DFT results

At the RPBE//rev-vdW-DF2 level, the reaction RuCl2(CO)3* + H* → RuCl(CO)3* + HCl* on Ru(0001) (remark: only an estimate, as no saddle converged) shows an activation energy relative to the separately adsorbed reactants of 1.49 eV.
According to RPBE//rev-vdW-DF2, the elementary step CH3CH* + O* → CH3C* + OH* on Mo(110) has an activation energy relative to the separately adsorbed reactants of 1.13 eV.
According to r2SCAN+rVV10//rev-vdW-DF2, the reaction Ir(cod)(Cp)* + O* → Ir(cyclo[CCHCHCHCH])(cod)* + OH* on Ir(211) (cod: 1,5-cyclooctadiene) (remark: the same calculation in rev-vdW-DF2 missed its lab check) has an activation energy relative to the separately adsorbed reactants of 1.47 eV.